| Formula | Space group | Method | Lattice parameter a [Å] | c lattice constant [Å] |
|---|---|---|---|---|
| tetragonal Mg5LaAg4 | P4/mmm | DFT (r2SCAN) | 3.310 | 18.59 |